Simulation summary

With rev-vdW-DF2, we obtain for BF3 adsorbed on Rh(100) a F-B bond length within the adsorbate of 1.32 Å.